r2SCAN+rVV10 predicts that BaCO3 (R3m, #160) (+1% biaxial strain in the (0001) plane) (remark: doubtful: it relaxed to a cell whose proportions differ from the given one's by over 8%) has a calculated minimum vertical band gap of 5.664 eV.
HSE gives chalcopyrite AgInS2 (I-42d) a calculated minimum vertical band gap of 1.520 eV. In experiments on AgInS2 (I-42d), the band gap is 1.9 eV (chalcopyrite).